First-principles data

ordered Cs<sub>0.25</sub>Rb<sub>0.25</sub>K<sub>0.5</sub>NaSe (I4mm, #107) | B1WC (remark: doubtful: it includes the strain energy of another functional's geometry) | energy of mixing from RbKNa2Se2 and CsKNa2Se2 in the P4mm structure: 0.678 meV/atom